Formula & Symmetry & System & Functional & Remark & Result \\
\hline
OH-terminated amorphous Al$_{2}$O$_{3}$ (7.2 OH nm⁻²) & - & C atom (bonded to N and 2 C; one of 2 alike) of intact adsorbed benzotriazole, coverage 0.90 per nm² & HSE06 ΔSCF on r2SCAN+rVV10 geometries & its lab check passed, but had no case like this; one small patch, and a learned potential made the glass; the surface is metastable, as it has a lower form & C 1s core ionization energy (relative to the vacuum level of the surface with no adsorbate, calibrated using one experimental peak) 291.43 eV \\
Ca$_{3}$Zr$_{2}$O$_{7}$ & Cmc2$_{1}$ & - & r2SCAN+rVV10 with PBEsol's Born charges and ε∞ & not checked against measurements & static k value (at 0 K) 23.6 \\
As_Al defect 4.3 Å beneath the Al/Rh-terminated (110) surface of RhAl & - & - & r2SCAN+rVV10 on rescaled rev-vdW-DF2 geometries & the same calculation in rev-vdW-DF2 missed its lab check on pure metals & substitution energy E$_{sub}$ with AsH$_{3}$ gas minus 3/2 H$_{2}$ as the As reservoir and solid Al as the Al reservoir 2.17 eV \\
amorphous In-Ga-Zn oxide (In:Ga:Zn = 3:1:1) & - & In atom (bonded to 5 O; 2.54 Å from the defect) at an O vacancy (charge +2; the missing O was bonded to 3 In and 1 Ga; nearest metals Ga at 2.1 Å, In at 2.5 Å, In at 2.5 Å, In at 2.7 Å and In at 3.3 Å) & DFT-r2SCAN & such values missed their lab check, which had only other elements; a learned potential made the glass & ¹¹⁵In quadrupole coupling C_Q (eQV_zz/h) -358 MHz; asymmetry parameter of the nuclear quadrupole interaction 0.41 \\
reaction Rh(hfac)* + H* → Rh* + Hhfac* on Rh(211) & - & Hhfac: hexafluoroacetylacetone (enol), hfac: hexafluoroacetylacetonate & r2SCAN+rVV10//rev-vdW-DF2 & the same calculation in rev-vdW-DF2 missed its lab check; the saddle is only one stage's, and another may be higher; DFT didn't follow the whole path; the slab's lower magnetic state isn't used & activation energy E$_{a}$ (reference: reactants adsorbed separately) 1.16 eV \\
Pca2_1 ZrO$_{2}$ (101) slab in vacuum (16 cation layers) & - & polar axis c, bare, faces named by its polarization as cut & r2SCAN+rVV10 & not checked against measurements; the film left that phase as it relaxed, and what it became depends on the search & cation layer 13 effective coordination number (layers numbered from the +P face) 6.4; cation layer 14 effective coordination number (layers numbered from the +P face) 6.5; cation layer 15 effective coordination number (layers numbered from the +P face) 5.8; cation layer 16 effective coordination number (layers numbered from the +P face) 5.2 \\
non-crystalline In–Ga–Zn oxide with [In]:[Ga]:[Zn] = 2:1:2 & - & O atom (neighbours Ga at 1.80 Å (which has 4 O), Zn at 1.91 Å (4 O), Zn at 1.94 Å (4 O); 3.54 Å from the defect) at an O vacancy (charge +2; the missing O was bonded to 1 In and 3 Zn; nearest metals Zn at 1.8 Å, Zn at 2.7 Å, In at 3.1 Å, Zn at 3.5 Å and Ga at 3.6 Å), 1 eV broadening, energy scale calibrated to ZnO's measured peak & r2SCAN with half a core hole & not checked against measurements; a learned potential made the glass; includes a lasting rearrangement of the glass & peak absorption cross section at the oxygen K edge (1st peak out of 2) 1.18 Mb; maximum cross-section σ$_{max}$ of O K-edge absorption peak 2 of 2 0.74 Mb \\
ZrO$_{2}$ (polar orthorhombic, Pca2_1) co-doped with Al on 6.25% and Ga on 6.25% of cation sites, with charge-compensating vacancies on 3.12% of the O sublattice & - & stress-free, one quasi-random Zr28Al2Ga2O62 cell, single domain, axis 1 the long one and 3 along the polarization as counted from fluorite & DFT-r2SCAN & not checked against measurements; the polar phase is strongly distorted & elastic stiffness constant C$_{44}$ 64 GPa; elastic stiffness constant C$_{55}$ 44 GPa; elastic stiffness constant C$_{66}$ 63 GPa \\
asymmetric Σ3 (552)/(112) grain boundary with a [1$\bar{1}$0] tilt axis in bcc Mo & - & - & DFT-r2SCAN & - & minimum Mo-Mo internuclear distance 2.45 Å \\
an adlayer of atomic H on Ir(211) & - & 1.09 nm² cell & rev-vdW-DF2 & - & φ (coverage 23.8 nm⁻²) 5.04 eV; mean net charge per adsorbate from Bader analysis, coverage 23.8 per nm² -0.06 e \\
SiI3N(CH3)2 adsorbed on Mo/Si-terminated tetragonal MoSi2(110) & - & - & optB88-vdW//rev-vdW-DF2 & the same calculation in rev-vdW-DF2 missed its lab check on binding energies & harmonic-oscillator adsorption free energy at 10 Pa, 200 °C -1.47 eV; harmonic-oscillator adsorption free energy at 10 Pa, 300 °C -1.18 eV; harmonic-oscillator adsorption free energy at 10 Pa, 400 °C -0.90 eV \\
amorphous In-Ga-Zn oxide (In:Ga:Zn = 4:1:1) & - & 102 O atoms, defect-free, quenched sample 4 & DFT-r2SCAN & not checked against measurements; a learned potential made the glass & site-to-site standard deviation of the initial-state oxygen 1s core-level shift 0.31 eV; minimum initial-state O 1s binding energy shift relative to the mean -0.89 eV; maximum initial-state O 1s binding-energy shift relative to the mean over these atoms 0.64 eV \\
N on O's site near the interface of amorphous Al2O3 on amorphous InGaZnO4 & - & 0.2 Å into the amorphous InGaZnO4 from interface 1 & HISS & one site in one model; a metastable level in HSE06; the same calculation in HSE06 missed its lab check & Fermi level above the amorphous InGaZnO$_{4}$ VBM at which charge states +1 and 0 have equal formation energy 2.41 eV \\
two-layer heterostack of H-WSTe atop WSe$_{2}$ with an AbA CbC stacking sequence and Te below and S above the upper layer's W plane & - & sites lettered from the bottom, anions in capitals, strained to a common lattice & DFT (LDA) & not checked against measurements & ΔE$_{tot}$ w.r.t. AbA BaB stacking 54.29 meV per unit cell; vertical distance between the nearest atomic planes of adjacent layers 3.519 Å; electrostatic potential jump from the vacuum below to the vacuum above -1233.7 mV; in-plane rigid-layer mode frequency 5.5 cm-1; layer-breathing phonon frequency with the layers treated as rigid 20.8 cm-1 \\
AlBr$_{3}$ on unpassivated, bare Cu(111) & - & coverage 1.14 per nm², intact & r2SCAN+rVV10 & - & length of the shortest adsorbate-to-surface Br-Cu bond 2.70 Å; length of the shortest adsorbate-to-surface Al-Cu bond 2.44 Å; largest Al-Br bond length change upon adsorption 0.329 Å \\
F-terminated monoclinic HfO$_{2}$(001) (7.6 bridging F/nm²) & - & surface Hf atom (bonded to 4 O and 2 F, and to Cl of the adsorbate; 1.1 Å below the adsorbate-free surface's top heavy atom) beside intact adsorbed HfCl4, coverage 0.95 per nm² & HSE06 ΔSCF on r2SCAN+rVV10 geometries & its lab check passed, but had no case like this; one of several forms of this termination; the surface is metastable, as it has a lower form; less sure for a transition metal in a compound & XPS chemical shift of Hf 4f7/2 from the substrate component 0.48 eV \\
the (501)[010] symmetric tilt grain boundary in C11b WSi2 & - & - & r2SCAN + Landauer transport & this method missed its lab check on pure metals' clean boundaries; sensitive to the cell, as the crystal has few channels; may not be converged & Sharvin-corrected specific resistance 8.13 fΩ m²; 1 − T̄ (T̄ = mean electron transmission probability) 51.6 %; Landauer conductance per unit area 0.06348 ×10¹⁵ S/m² \\
3C-SiC & F$\bar{4}$3m & complex formed by phosphorus substituting for silicon and boron substituting for silicon, in its lowest form at each charge & DD-r2SCAN & not checked against measurements & minimum principal component of the elastic dipole tensor for q = 0 (positive = expansive) -13.2 eV; median of the three elastic dipole tensor eigenvalues for the defect with charge 0 (positive when the crystal tends to expand) -13.1 eV; elastic dipole tensor, max. principal value (q = 0, > 0 for expansion) -12.6 eV \\
few-layer WSe$_{2}$ (N = 4) stacked as AbA–BaB–AcA–CaC & - & sites lettered from the bottom, anions in capitals & HSE06 on r2SCAN+rVV10 geometries & not checked against measurements & V_2 − V_1 (mean electrostatic potential at each layer's atoms, layers numbered from the bottom) 7.2 mV; V_3 − V_2 (mean electrostatic potential at each layer's atoms, layers numbered from the bottom) -45.4 mV; V_4 − V_3 (mean electrostatic potential at each layer's atoms, layers numbered from the bottom) -8.2 mV \\
aqueous conversion of [TiCl(OH)4]⁻ (trigonal bipyramidal, singlet) to [TiOCl(OH)2]⁻ (tetrahedral, singlet) & - & balanced by liquid water & LC-ωPBE-D3(BJ)/SMD//B3LYP-D4 with no outer waters & not checked against measurements & ΔG° at 25 °C -9.7 kJ mol⁻¹ \\
gas-phase dissociative electron attachment e⁻ + PH2(OMe) → PH2 + OCH3⁻ & - & - & r2SCAN-D4//ωB97X-D3(BJ) & not checked against measurements & thermochemical threshold E$_{th}$(0 K) 1.66 eV \\
SiO$_{2}$ on (11$\bar{2}$0) 4H-SiC & - & O atom (bonded to 2 Si at 1.63 to 1.64 Å with an angle of 138°; 2.7 Å from the defect's centre; 3.7 Å into the amorphous SiO2 from the interface) at interstitial C (charge 0; 4.7 Å into the amorphous SiO2 from the interface) in a stack & r2SCAN ΔSCF on HSE06 geometries & atoms' shifts narrowly missed their lab check; one small model of the interface & O 1s BE shift (reference: mean peak position inside the amorphous SiO$_{2}$, defect absent) -0.05 eV \\
gaseous isobutene & - & C atom (bonded to 3 C), isolated molecule & RPBE ΔSCF on r2SCAN+rVV10 geometries & - & carbon 1s ionisation energy referred to the vacuum level and calibrated against one measured line 290.65 eV; C 1s BE shift from C with 4 bonded H neighbors in CH$_{4}$ vapor -0.19 eV \\
amorphous indium-zinc oxide (5:1 In:Zn) & - & O atom (neighbours In at 2.14 Å (which has 5 O), In at 2.18 Å (5 O), In at 2.28 Å (6 O), In at 2.33 Å (6 O); 2.43 Å from the defect) at interstitial H (charge -1; as H on metal; nearest metals In at 1.9 Å, In at 1.9 Å, In at 2.1 Å, In at 3.0 Å and In at 3.2 Å) & LAK ΔSCF on r2SCAN geometries & not checked against measurements; a learned potential made the glass; usually not the lowest form at this charge; without the cell's charged background, about 0.2 eV higher per unit of positive charge & ΔBE(O 1s) relative to the O mean in the defect-free film 0.17 eV \\